Calculated properties

Formula, Space group, System, Functional, Remark, Result
Ti2NbAl3, "Cmmm, orthorhombic", -, DFT (r2SCAN), -, average DOS within approximately ±0.2 eV of the Fermi level 0.615 states/eV per atom
LiSr2AgO4, "P4/mmm, tetragonal", "neutral oxygen vacancy (V_O), 32-site supercell, all Δμ = 0 relative to the elemental phases", DFT (PBEsol), -, E_f 2.12 eV
ordered Sn0.5Ge0.4Si0.1, "Cm, monoclinic", "neutral tin vacancy (V_Sn) (site 5 of 5), 30-site supercell, all Δμ = 0 relative to the elemental phases", hybrid DFT (HSE06), doubtful: it includes the strain energy of another functional's geometry, E_f 3.06 eV
Na2PbI4, "Cmmm, orthorhombic", -, hybrid DFT (HSE06), -, calculated widest band gap in the vicinity of the Fermi level 3.598 eV; calculated occupied-unoccupied gap 3.598 eV